Computed values

LiBaYCl<sub>6</sub> in P-31c, No. 163 / r2SCAN+rVV10 / EFG tensor eigenvalue V<sub>zz</sub> for Li -0.017 ×10²¹ V/m² / EFG asymmetry parameter η at the Li site 0.00 / abs(C<sub>Q</sub>) for Li 0.016 MHz / highest NQR transition frequency for Li 0.008 MHz / EFG tensor eigenvalue V<sub>zz</sub> for Ba -1.70 ×10²¹ V/m² / EFG asymmetry parameter η at the Ba site 0.00
Pd2Ag3Au2 in C2/m / r²SCAN / elastic stiffness constant C<sub>11</sub> 191 GPa / elastic stiffness constant C<sub>12</sub> 123 GPa / elastic stiffness constant C<sub>13</sub> 103 GPa / elastic stiffness constant C<sub>22</sub> 171 GPa / elastic stiffness constant C<sub>23</sub> 122 GPa / elastic stiffness constant C<sub>33</sub> 191 GPa
KMgPu<sub>2</sub>Cl<sub>8</sub> in P2/m, No. 10 / HSE06 / theoretical E<sub>g</sub> 0.10 eV
NaYGe<sub>2</sub>O<sub>6</sub> in C2/c, No. 15 / r²SCAN / E(VB) − E(VB−1) 0.00 eV
MgFe<sub>2</sub>SbO<sub>6</sub> in P1, No. 1 / HSE06 / theoretical E<sub>g</sub> 1.45 eV
Bi<sub>2</sub>MgTiO<sub>6</sub> in P1, No. 1 / r²SCAN / elastic stiffness constant C<sub>45</sub> 2.1 GPa / elastic stiffness constant C<sub>46</sub> 7.1 GPa / elastic stiffness constant C<sub>56</sub> 4.5 GPa
C<sub>18</sub>H<sub>10</sub>BrFNNiS<sub>10</sub> in P1, No. 1 / r2SCAN+rVV10 / magnetic moment per atom 0.00 Bohr magnetons per atom
Sc<sub>4</sub>Fe<sub>3</sub>Ga<sub>16</sub> in P4/mmm, No. 123 / r²SCAN / Sc 3d partial density of states at the Fermi level per eV per Sc atom 0.40 / Fe 3d partial density of states at the Fermi level per eV per Fe atom 0.87 / Ga 4s partial density of states at the Fermi level per eV per Ga atom 0.030 / Ga 4p partial density of states at the Fermi level per eV per Ga atom 0.16
cubic Ac1 Cs4 O12 Pa3 in Im-3m / r²SCAN / V/N 18.5 Å³/atom
Sc<sub>2</sub>TiTaN<sub>4</sub> in P2/m, No. 10 / r²SCAN / Sc 3d partial density of states at the Fermi level per eV per Sc atom 0.26 / Ti 3d partial density of states at the Fermi level per eV per Ti atom 1.09 / Ta 5d partial density of states at the Fermi level per eV per Ta atom 0.68 / N 2p partial density of states at the Fermi level per eV per N atom 0.10
Cs2RbAg2Br7 in I4/mmm / r2SCAN+rVV10 / Drude plasma energy ħΩ_p 2.31 eV / rms Fermi velocity ⟨v_F²⟩^(1/2) 6.13 ×10⁵ m/s / product of electrical resistivity ρ and carrier mean free path λ 56.8 ×10⁻¹⁶ Ω m² / minimum plasma energy ħω_p 0.23 eV / maximum Drude plasma frequency 2.83 eV / resistivity–mean free path product along the best axis 38.0 ×10⁻¹⁶ Ω m²
BaCa<sub>2</sub>V<sub>2</sub>O<sub>8</sub> in R-3, No. 148 / r²SCAN / nearest-neighbour V–O distance 1.69 Å / nearest-neighbour Ca–O distance 2.37 Å / nearest-neighbour Ba–O distance 2.72 Å
NiO<sub>2</sub> in P6<sub>3</sub>/mmc, No. 194 / r2SCAN+U+rVV10 / nearest-neighbour Ni–O distance 1.86 Å
HoH<sub>2</sub> in Fm-3m, No. 225 / r²SCAN / nearest-neighbour Ho–H distance 2.23 Å
Sr<sub>2</sub>YZn<sub>4</sub>Si<sub>4</sub> in Immm, No. 71 / r²SCAN / reflectance trough wavelength 740 nm / reflectance at the dip 36 %
Cs<sub>4</sub>RaCl<sub>6</sub> in R-3c, No. 167 / r2SCAN+rVV10 / Bader volume averaged over Cs sites 39.1 Å3 / Bader volume averaged over Ra sites 29.6 Å3 / Bader volume averaged over Cl sites 37.6 Å3